r²SCAN+rVV10 run on 2H-tungsten(IV) selenide, Fe on the W site finished: shortest Fe–Se bond length, q = +1 = 2.40 angstrom, displacement of Fe from the lattice site in charge state +1 = 0.12 angstrom, shortest Fe–Se bond length, q = -1 = 2.39 angstrom, displacement of Fe from the lattice site in charge state -1 = 0.17 angstrom, shortest Fe–Se bond length, q = -2 = 2.40 angstrom, displacement of Fe from the lattice site in charge state -2 = 0.06 angstrom
HSE06 run on Fe substitutional at the Mo site of freestanding single-layer 2H-MoSe2 (remark: such sites, shapes and spins missed their lab check) finished: nearest-neighbor Fe–Se distance in charge state -2 = 2.44 angstrom, net Bader charge of Fe in the -2 charge state = 0.98 e